Relaxed structures from a DFT study of the etch step (*O)2SiF2 + HCl(g) + NH3(g) → (*O)SiClF2 + *OH + NH3(g) (HCl breaking the Si-O back bond, with NH3 as the proton's relay) on α-quartz SiO2(0001) with 9.7 geminal silanols per nm²

They can include metastable forms, forms that only their symmetry keeps from distorting, and reference structures, such as a clean host or a free molecule. Many lattices were held, and may come from another functional. Learned potentials proposed many of the starting structures, and made any amorphous part.

A slab (1 Cl, 2 F, 30 H, 1 N, 82 O and 35 Si atoms), relaxed in r2SCAN+rVV10 with the first 56 atoms held:
151
Lattice="12.8783 0 0 -6.4392 11.153 0 0 0 25" pbc="T T F"
O 4.898 0.035 6
H 0.004 0.703 6.009
O 0.299 1.628 6
H 8.283 2.296 6.009
O 8.578 3.221 6
H 3.683 3.89 6.009
O 3.978 4.815 6
H -0.916 5.483 6.009
O -0.621 6.408 6
H 7.363 7.076 6.009
O 7.658 8.001 6
H 2.764 8.669 6.009
O 3.058 9.595 6
H -1.836 10.263 6.009
H 6.634 0.006 6.192
H 2.035 1.599 6.192
H 10.314 3.192 6.192
H 5.714 4.786 6.192
H 1.115 6.379 6.192
H -3.484 7.972 6.192
H 4.794 9.565 6.192
O 7.541 0.274 6.441
O 2.942 1.867 6.441
O -1.658 3.46 6.441
O 6.621 5.053 6.441
O 2.022 6.647 6.441
O -2.578 8.24 6.441
O 5.701 9.833 6.441
Si 4.106 0.968 7.098
Si -0.493 2.562 7.098
Si 7.786 4.155 7.098
Si 3.187 5.748 7.098
Si -1.413 7.341 7.098
Si 6.866 8.935 7.098
Si 2.267 10.528 7.098
O 9.677 0.513 7.697
O 5.077 2.107 7.697
O 0.478 3.7 7.697
O 8.757 5.293 7.697
O 4.157 6.887 7.697
O -0.442 8.48 7.697
O -5.042 10.073 7.697
O -0.869 1.538 8.291
O 7.41 3.131 8.291
O 2.81 4.724 8.291
O -1.789 6.317 8.291
O 6.49 7.911 8.291
O 1.891 9.504 8.291
O -2.709 11.097 8.291
Si 10.744 0.739 8.89
Si 6.144 2.333 8.89
Si 1.545 3.926 8.89
Si -3.054 5.519 8.89
Si 5.225 7.113 8.89
Si 0.625 8.706 8.89
Si -3.974 10.299 8.89
O 6.64 0.907 9.457
O 2.03 2.512 9.494
O 10.3 4.106 9.496
O 5.714 5.701 9.499
O 1.129 7.289 9.468
O -3.508 8.883 9.499
O 4.771 10.47 9.483
O 10.049 1.581 10.085
O 5.491 3.164 10.11
O 0.85 4.763 10.083
O 9.138 6.364 10.099
O 4.513 7.939 10.079
O -0.06 9.532 10.094
O -4.656 11.133 10.092
Si 1.728 1.472 10.695
Si 10.018 3.071 10.708
Si 5.447 4.662 10.71
Si 0.824 6.261 10.677
Si -3.782 7.855 10.718
Si 4.445 9.432 10.677
Si -0.103 11.036 10.668
O 4.859 0.123 11.273
O 0.262 1.671 11.332
O -0.628 6.529 11.319
O 2.978 9.653 11.313
O 8.58 3.323 11.398
O 3.973 4.847 11.351
O 7.651 8.102 11.413
O 7.429 0.117 11.835
O -1.721 3.281 11.834
O 1.949 6.457 11.82
O -2.644 8.09 11.844
O 5.552 9.645 11.831
O 2.846 1.689 11.85
O 6.568 4.907 11.853
Si 4.173 0.996 12.44
Si -0.435 2.568 12.486
Si 7.861 4.221 12.542
Si 3.252 5.77 12.464
Si -1.327 7.407 12.485
Si 6.859 9.003 12.5
Si 2.303 10.577 12.464
O 9.812 0.525 12.948
O 5.212 2.066 13.026
O 0.647 3.657 12.985
O 4.306 6.881 12.963
O -0.304 8.521 13.044
O -5.055 10.214 13.004
O 8.892 5.309 13.138
O 3.764 0.027 13.683
O -1.709 6.475 13.737
O -0.846 1.668 13.764
O 7.392 3.317 13.793
O 2.827 4.903 13.766
O 6.442 8.15 13.814
O 1.898 9.717 13.769
Si -3.928 10.314 14.134
Si 10.751 0.8 14.25
Si 6.159 2.414 14.302
Si 1.566 4.024 14.262
Si -2.888 5.531 14.317
Si 5.197 7.21 14.274
Si 0.666 8.819 14.319
F -3.477 8.862 14.535
O -2.06 4.205 14.766
O 1.414 7.516 14.934
O 4.946 10.65 14.941
O 6.904 1.164 15
O 2.309 2.739 14.954
O 5.908 5.969 15.005
H 10.371 3.391 15.087
H 4.477 9.807 15.102
H 6.514 0.297 15.245
H -0.305 4.677 15.248
H 5.526 5.084 15.171
H 0.974 6.677 15.174
H 8.92 1.569 15.295
O 9.879 1.736 15.278
H 4.289 3.116 15.307
O 5.241 3.313 15.321
O 0.654 4.873 15.311
H 3.304 7.857 15.286
O 4.256 8.079 15.299
H 1.79 2.088 15.437
O -0.127 9.713 15.419
F -4.558 10.936 15.452
O 9.258 6.225 15.583
H -0.791 9.284 16.017
H -3.01 6.774 16.147
H 7.807 7.35 16.064
H 7.222 8.923 16.269
N 7.694 8.142 16.724
H -4.186 8.402 17.006
Cl -2.188 8.308 17.264
H 7.158 7.84 17.533
